Computed values

Crystal, Space group, Functional, Remark, Energy relative to fcc [meV atom⁻¹]
body-centered cubic metallic lead, -, HSE12s, doubtful: it includes the strain energy of another functional's geometry, 61.21
cubic gold, "Im-3m, cubic", LDA, doubtful: it includes the strain energy of another functional's geometry, 25.69
bcc strontium, -, TPSS, doubtful: it includes the strain energy of another functional's geometry, 4.09
4H-copper, "P6_3/mmc, hexagonal", GFN1-xTB (tight binding), -, 0.45
rhombohedral iridium, "R-3m, rhombohedral", MEAM (force field), -, 26.68
bcc calcium, -, RPA@r²SCAN, -, 16.27
Rh, R-3m, MEAM (force field), -, 22.10
orthorhombic platinum, "Cmcm, orthorhombic", LDA (VWN), doubtful: it includes the strain energy of another functional's geometry, 63.64